Simulation summary

LAK on r2SCAN geometries run on InGaZnO4 in a low-density amorphous state at 5.53 g/cm³, O atom (bonded to 1 Ga and 2 Zn at 1.81 to 1.95 Å), pristine structure from quench run 7 (remark: such values missed their lab check; a learned potential made the glass) finished: nuclear quadrupole coupling constant C_Q of ¹⁷O = 3.11 MHz